Simulation summary

When intermetallic TaAl in Cmmm, #65 is calculated with r2SCAN, the bulk modulus K is 168 GPa.
When the niobium manganese germanide Nb₂Mn₃Ge in R3̄m, #166 is calculated with r2SCAN, the D(E) averaged from about 0.2 eV below to about 0.2 eV above E_F is 0.760 states/eV per atom, the spin polarisation of the electronic states near the Fermi level is -5.60 % and the maximum local spin moment is 2.235 Bohr magnetons.
We ran HSE06 on BaLaN in P4/nmm (remark: doubtful: differences from other cells or methods may come from unequal k-meshes, smearings or other settings) and found that its lowest zone-center optical phonon frequency (negative if imaginary) is 23.57 1/cm.
We ran HSE03 on the iron gallium silicide Fe₃GaSi₂ in P6/mmm, #191 (-1.6% equibiaxial strain in (0001)) and found that its D(E) averaged from about 0.4 eV below to about 0.4 eV above E_F is 0.280 states/eV per atom, its maximum local spin moment is 2.553 Bohr magnetons, its total energy per atom referenced to zero strain is 7.731 meV per atom and its mean biaxial stress (tension positive) is -5.744 GPa.